ZrTi4Co (space group P4/mmm), Hf substituting for Zr, 1 in 4 by DFT-HSE06 → substitution energy 0.1 eV
chalcopyrite cadmium germanium phosphide, Sc-for-Cd substitution, 1 of 8 replaced by optPBE-vdW → substitution energy -1.0 eV
ilmenite-type magnesium metagermanate, Lu-for-Mg substitution, 1 of 8 replaced by DFT-HSE06 (remark: doubtful: it includes the strain energy of another functional's geometry) → substitution energy 1.4 eV
CaRhAl5 (space group P4/mmm), Ga substituting for Al (12-fold site), 1 in 20 by DFT-HSE06 → substitution energy -0.2 eV